Computed values

bare TiN(100) substrate compared with an amorphous Si3N4 substrate exposing 4.3 NH2 and 4.3 NH sites per nm², initial uptake of bis(ethylcyclopentadienyl)ruthenium after the inhibitor N,N-dimethylaniline (100 Pa; a full layer wherever it stays), precursor pressure of 10 Pa
functional: transition-state theory on rev-vdW-DF2//r2SCAN+rVV10 (no better than guessing on published processes)
remark: this method missed its lab check on sticking probabilities; first steps on ideal surfaces, not a film's selectivity; one patch of a glass that a learned potential made; the limits are for a further step that takes 1 s or no time; the slab has a lower form; this approach missed its lab check on selectivity
lower bound on log10 of the TiN(100):Si3N4 uptake-rate ratio at 150 °C: 14.8
lower bound on log10 of the TiN(100):Si3N4 uptake-rate ratio at 250 °C: 12.1
lower bound on log10 of the TiN(100):Si3N4 uptake-rate ratio at 350 °C: 10.2
upper bound on log10(r_TiN(100)/r_Si3N4) at 150 °C: 18.7
upper bound on log10(r_TiN(100)/r_Si3N4) at 250 °C: 15.2
upper bound on log10(r_TiN(100)/r_Si3N4) at 350 °C: 12.9